Simulation summary

* B (space group Pnnm): r²SCAN with HSE06 band edges p type limit above valence band -0.32 eV
* RuSi4P4 (space group P1), N on P's site, site 1a at 0.77 0.64 0.56: r²SCAN with HSE06 band edges (remark: further charges may be stable) zero phonon line (hole capture at charge -2) 2.03 eV, relaxation energy (hole capture at charge -2) 0.75 eV, mean phonon energy (hole capture at charge -2) 25 meV, lower bound on the Huang Rhys factor (hole capture at charge -2) 30.3, classical barrier to nonradiative capture (hole capture at charge -2) 0.55 eV, emission peak if radiative (hole capture at charge -2) 1.28 eV
* MoSeS (space group P-3m1), F on Se's site: r²SCAN+rVV10 with HSE06 band edges transition level above valence band (+1/0) 0.40 eV, transition level below conduction band (+1/0) 0.89 eV, transition level above valence band (0/-1) 1.20 eV, transition level below conduction band (0/-1) 0.10 eV
* Rh<sub>5</sub>B<sub>4</sub> (space group P6<sub>3</sub>/mmc), (0001) slab, Rh-terminated, with B beneath: r2SCAN meta-GGA work function 4.6 eV